Computed values

## film of Cd(0001) [P6₃/mmc] on SrGeTeO₆(0001) [P312]
r2SCAN+rVV10 results
shortest distance across the interface: 2.37 Å
interface dipole: 2.77 eV

## Cl as an interstitial at the interface of InAs on GaSb(001), 1.33×10¹⁴ per cm²
DFT-HSE06 results
change in the band offsets of InAs relative to GaSb: 0.17 eV

## Al₂O₃(01-12) [R-3c] covered by LaZn(111) [Pm-3m]
r2SCAN+rVV10 with HSE06 band edges results
remark: this method failed a lab check: a barrier's change between two metals on one substrate
Schottky barrier height for electrons: 3.24 eV
Schottky barrier height for holes: 4.95 eV

## Sc₃CoC₄ contact on GaN(10-10)
r2SCAN with HSE06 band edges results
remark: this method failed its lab check
Schottky barrier height for electrons: 0.97 eV
Schottky barrier height for holes: 2.18 eV

## film of Mg(10-10) [P6₃/mmc] on BeP₂(11-1) [C2/c]
r2SCAN+rVV10 results
remark: this method failed a lab check: work of separation
work of separation W_sep: 1.09 J m⁻²

## Au₃Zn contact on ZnO(0001)
DFT-r2SCAN results
interface energy per unit area: 1.07 J m⁻²

## Ta(110) on a TaN-terminated Ta₂N(10−11) (ε-Fe2N structure) substrate
r2SCAN+rVV10 results
work of separation W_sep: 3.71 J m⁻²
adhesion energy Wad (capped at twice the metal's surface energy): 3.71 J m⁻²
wetting angle: 73 deg
interfacial separation: 1.75 Å

## PtGe contact on AlN(10-10)
r2SCAN with HSE06 band edges results
remark: this method failed its lab check
Schottky barrier height for electrons: 3.02 eV
Schottky barrier height for holes: 2.59 eV

## film of Nb₂O₅(100) [C2/c] on MoN(11-20) [P6₃mc]
r2SCAN+rVV10 results
remark: it rests on a soft mode; an idealized interface; this method failed its lab check
static (relaxed-ion) inverse interfacial capacitance: -1.0 m²/F
extra SiO₂-equivalent thickness with electronic and lattice screening: -0.3 Å

## film of LaRh(010) [Cmcm] on Pd₃B(001) [Pnma]
r2SCAN+rVV10 results
work of separation W_sep: 2.43 J m⁻²
shortest distance across the interface: 2.23 Å
contact potential difference: -2.26 eV

## antimony substituted for arsenic at the interface of Al₀.₂₅Ga₀.₇₅As grown on GaAs(001), 1.56×10¹⁴ cm⁻²
DFT-HSE06 results
energy to transfer the dopant from the GaAs interior to the interface: 0.00 eV
energy to transfer the dopant from the Al₀.₂₅Ga₀.₇₅As interior to the interface: -0.07 eV
energy of partitioning from GaAs into Al₀.₂₅Ga₀.₇₅As: 0.07 eV
change in the band offsets of Al₀.₂₅Ga₀.₇₅As relative to GaAs: 0.00 eV

## Fm-3m HfO2(111), distorted by relaxation, on P63/mmc Co(0001)
r2SCAN+rVV10 results
remark: it rests on a soft mode; an idealized interface; this method failed its lab check
static (relaxed-ion) inverse interfacial capacitance: 0.4 m²/F
extra SiO₂-equivalent thickness with electronic and lattice screening: 0.1 Å

## film of Ti₂AlC(0001) [P6₃/mmc] on TlI(010) [Cmcm]
r2SCAN+rVV10 results
shortest distance across the interface: 2.75 Å
interface dipole: 0.65 eV

## RhSi contact on Si(110), with interfacial Al
r2SCAN with HSE06 band edges results
remark: this method failed its lab check
Schottky barrier height for electrons: 0.61 eV
Schottky barrier height for holes: 0.51 eV

## C2/m Nb2Se(001) on Pnma Zr3N4(101)
r2SCAN+rVV10 results
remark: this method failed a lab check: work of separation
work of separation W_sep: 1.40 J m⁻²

## Sc(0001) on a BN(0001) (layered boron nitride structure) substrate
r2SCAN+rVV10 results
remark: this method failed its lab check
work of separation W_sep: 0.74 J m⁻²
adhesion energy Wad (capped at twice the metal's surface energy): 0.74 J m⁻²
wetting angle: 120 deg

## AlInP₂(112) [P-4m2] [zincblende (110)]/CuInSe₂(110) [I-42d] junction, lattice match 2
r2SCAN+rVV10 with dielectric-dependent hybrid r2SCAN band edges results
remark: not checked against measurements
valence band discontinuity ΔEv (positive if higher in the film): -0.51 eV
conduction band discontinuity ΔEc (positive if higher in the film): 1.09 eV

## TiIr contact on InGaP₂(001)
DFT-r2SCAN results
interface energy per unit area: 0.38 J m⁻²

## interface between Pd₃Cd and amorphous HfO₂
DFT-r2SCAN results
remark: a learned potential made the glass
vacuum work function of the separated metal slab: 4.525 eV
unrelaxed work of separation: 1.083 J m⁻²

## BaTiO₃(11-20) [R3m]/InP(110) [F-43m] junction
r2SCAN+rVV10 with HSE06 band edges results
valence band discontinuity ΔEv (positive if higher in the film): -3.19 eV
conduction band discontinuity ΔEc (positive if higher in the film): -0.90 eV

## film of ZrC(100) [Fm-3m] on Y₂MoO₆(110) [C2/c]
r2SCAN+rVV10 results
shortest distance across the interface: 1.85 Å
interface dipole: -2.06 eV

## YSe contact on β-Ga₂O₃(001)
DFT-r2SCAN results
interface energy per unit area: -2.82 J m⁻²

## HfIr₃ contact on InGaAs₂(001)
DFT-r2SCAN results
interface energy per unit area: 0.79 J m⁻²

## GaN with an amorphous Be₀.₉Lu₀.₁O₀.₆₄N₀.₂₇ overlayer
dielectric-dependent PBE0 results
remark: a learned potential made the glass
computed electronic band gap of the insulating layer: 5.736 eV